Simulation summary

| Formula | Space group | Method | Result |
|---|---|---|---|
| Rb2CrO4 | Pnma | HSE | theoretical VBM–CBM gap 4.6 eV |
| La2RhIrGe4 | Amm2, #38 | r²SCAN | main component Vzz of the EFG tensor at Rh -2.62 ×10²¹ V/m²; EFG asymmetry (Rh) 0.37 |